Simulation summary

harmonic transition-state theory on r2SCAN+rVV10//rev-vdW-DF2 gives SiH$_{4}$* + F* → SiH$_{3}$* + HF* on Ru(0001) (11.8 F/nm² precoverage) (A = 1.02 nm²) (remark: the same calculation in rev-vdW-DF2 missed its lab check on clean surfaces' barriers; an adsorbed state may be short-lived; the barrier may be too high, as the path starts above the reactants' lowest state; only an estimate, as no saddle converged) a log10 of the backward rate constant in s⁻¹ (300 °C, per site at unit coverages) of -8.2.